First-principles data

With r2SCAN+rVV10, we obtain for a free-standing (101) film of 3 cation layers cut from non-polar orthorhombic (Pbcn) ZrO2 (indexed on a 5.0 × 5.6 × 5.2 Å cell, bare) (remark: not checked against measurements; the Pbcn crystal isn't quite a minimum; the film left that phase as it relaxed, and what it became depends on the search) a surface excess energy per unit area relative to the parent crystal, averaged over both sides of 1.437 J/m2, an E_rel (reference: bulk monoclinic P21/c) of 1355.2 meV per cation and an unsigned vacuum potential jump ΔV_vac between opposite faces of 0.06 eV.

Calculations on a slab model of the orthorhombic Pca21 Hf0.5Zr0.5O2 (001) surface (free-standing, 6 cation layers) (polar axis c, Hf and Zr in alternate planes, with 2 × (OH⁻ added on the positive face and H⁺ added on the negative face) per 26 Å² cell, faces named by its polarization as cut) with PBEsol on r2SCAN+rVV10 geometries (remark: not checked against measurements; the film left that phase as it relaxed, and what it became depends on the search) yield a slab energy in excess of the bulk crystal and free H2O at 0 K, divided by the total area of both surfaces of 0.213 J/m2 and a ΔE vs. bulk m-phase (P21/c) and free H2O at 0 K of 114.3 meV per cation.